DFT results

When the initial uptake of bis(ethylcyclopentadienyl)ruthenium after the inhibitor (diethylamino)trimethylsilane (100 Pa; a layer with a one-molecule gap in each cell wherever it stays, which leaves SiOCH with none) on bare Cu(111) vs. methylated a-SiO2 as a SiOCH model (2.8 nm⁻² Si-CH3, 1.4 nm⁻² OH) (precursor pressure at the surface 10 Pa) is calculated with transition-state theory on optB88-vdW//r2SCAN+rVV10 (no better than guessing on published processes) (remark: r2SCAN+rVV10 missed its lab check on sticking probabilities; first steps on ideal surfaces, not a film's selectivity; one patch of a glass that a learned potential made; the limits are for a further step that takes 1 s or no time; the slab may have a lower form; this approach missed its lab check on selectivity; uptake on Cu(111) may be too high; uptake on SiOCH may be too high), the lower limit of log10 of the uptake-rate ratio Cu(111)/SiOCH at 150 °C is 9.4, the lower limit of log10 of the uptake-rate ratio Cu(111)/SiOCH at 250 °C is 9.8, the lower limit of log10 of the uptake-rate ratio Cu(111)/SiOCH at 350 °C is 7.6, the upper limit of the log10 uptake-rate ratio Cu(111)/SiOCH at 150 °C is 18.1, the upper limit of the log10 uptake-rate ratio Cu(111)/SiOCH at 250 °C is 13.2 and the upper limit of the log10 uptake-rate ratio Cu(111)/SiOCH at 350 °C is 10.4.